According to DFT-PBEsol, NbZrSr2O6 [#25] has a ρ of 5.587 g/cm³, a mean nearest-neighbour (NN) spacing of 2.191 Å, a lattice constant a of 4.072 Å, a b-axis length of 8.162 Å, a c lattice constant of 4.072 Å and a ⟨dNN⟩ (Nb site, 5-fold coordination) of 2.021 Å.
At the DFT-PBEsol level, CuPt-ordered Ga0.5Al0.5As [#160] shows a ρ of 4.495 g/cm³, a mean nearest-neighbour (NN) spacing of 2.454 Å, a lattice constant a of 4.009 Å, a c lattice constant of 19.63 Å and a ⟨dNN⟩ (As site, 4-fold coordination) of 2.455 Å.